| Crystal | Space group | Case | Method | Calculated VBM–CBM gap [eV] |
|---|---|---|---|---|
| Pt2ZnGe2 | P-3m1 | under 4 GPa pressure | mTASK | 0.00 |
| Ag4In4S6TeSe | P1 | - | PBEsol | 0.17 |